Simulation summary

compound & symmetry & functional & remark & result \\
\hline
SrSn$_2$O$_3$ & Pcca & r2SCAN+rVV10 & elastically unstable & stiffness coefficient c$_{44}$ -5.4 GPa; stiffness coefficient c$_{55}$ 27.6 GPa; stiffness coefficient c$_{66}$ 3.7 GPa \\
K$_3$Er$_3$SnS$_8$ & R$\bar{3}$m & r2SCAN+rVV10 & - & NN Sn–S separation 2.61 Å; NN Er–S separation 2.70 Å; NN K–S separation 3.15 Å \\
LaCoGa & P2$_1$/c & r²SCAN & - & DOS(E$_F$) 0.62 per eV per atom \\
La$_4$Pd$_{12}$Ag & Im$\bar{3}$m & r²SCAN & - & real part of the relative permittivity at 633 nm 10; imaginary permittivity ε″ at 633 nm 19 \\
Sr2PdZrO6 & P21/c & r²SCAN & - & 4d-projected electron count per Pd site in the occupied bands 7.8; normalized first moment of the occupied Pd 4d projected density of states about the VBM -3.74 eV; 4d-projected electron count per Zr site in the occupied bands 1.9; normalized first moment of the occupied Zr 4d projected density of states about the VBM -3.26 eV; 2p-projected electron count per O site in the occupied bands 5.0; normalized first moment of the occupied O 2p projected density of states about the VBM -2.29 eV \\
InGaSn & Fmmm & r²SCAN & - & reflectance at 450 nm 88 %; reflectance at 550 nm 87 %; reflectance at 633 nm 87 %; reflectance at 650 nm 87 % \\
K2SrZrTe4 & P2/m & r2SCAN+rVV10 & - & volume per atom 35.5 Å³/atom \\
KLiPa2S6 & R3 & r2SCAN+rVV10 & - & volume per atom 25.5 Å³/atom \\
SrRhZn & Pnma & r²SCAN & - & unscreened Drude plasma frequency ħω_p 3.57 eV; minimum Drude plasma frequency over polarization directions 3.01 eV; energy of the lowest plasmon mode 6.21 eV; plasmonic figure of merit −ε′/ε″ at 633 nm 0.01; solar absorptivity of the opaque material 44 %; luminous transmittance of a 10 nm thick film 27 % \\
Nb$_5$SnGe$_2$ & I4/mcm & r²SCAN & - & CIE 1976 lightness 76; a* 2; b* coordinate in CIELAB colour space 3; CIELAB chroma 4 \\
Ti$_3$MoIn$_2$ & Cmmm & r²SCAN & - & stiffness coefficient c$_{44}$ 93.5 GPa; stiffness coefficient c$_{55}$ 85.6 GPa; stiffness coefficient c$_{66}$ 32.9 GPa \\
CoFe$_3$Sb$_2$(PO$_4$)$_6$ & R3 & r2SCAN+U & - & E above hull 73 meV/atom; density 3.66 g/cc; formation energy E$_f$ calculated with spin–orbit coupling (SOC) -2.083 eV/atom \\
CsAlSiO4 & Pna21 & r²SCAN & - & avg. Bader charge (Cs) 0.89 e; avg. Bader charge (Al) 2.58 e; avg. Bader charge (Si) 3.34 e; avg. Bader charge (O) -1.70 e \\
LaYAu$_2$Si$_2$ & P$\bar{3}$m1 & r²SCAN & - & volume per atom 22.0 Å³/atom \\
Sr3MoO6 & P21/c & r²SCAN & - & B$_0$ 116 GPa \\
Ag$_8$InGa$_2$ & C2/m & r²SCAN & - & 4d-projected electron count per Ag site in the occupied bands 9.8; occupied Ag 4d band centre relative to E$_F$ -5.17 eV; 5s-projected electron count per In site in the occupied bands 1.4; occupied In 5s band centre relative to E$_F$ -6.04 eV; 5p-projected electron count per In site in the occupied bands 2.6; occupied In 5p band centre relative to E$_F$ -3.40 eV \\